First-principles data

| Compound | System | Functional | Remark | Shortest Zr-O bond distance [angstrom] | Maximum bond distance r_max(Zr–O) [angstrom] | Zr(surface)-N(adsorbate) bond distance [angstrom] |
|---|---|---|---|---|---|---|
| hydroxylated (-111) face of monoclinic-phase ZrO2 bearing 4.5 bridging OH groups per square nanometer | surface Zr atom (bonded to 6 O, and to N of the adsorbate; 1.5 Å below the adsorbate-free surface's top heavy atom) beside intact adsorbed SiMe2(NMe2)2, areal coverage of 0.75 per square nanometer | r2SCAN+rVV10 | a bond of the surface opens | 2.04 | 2.36 | 2.65 |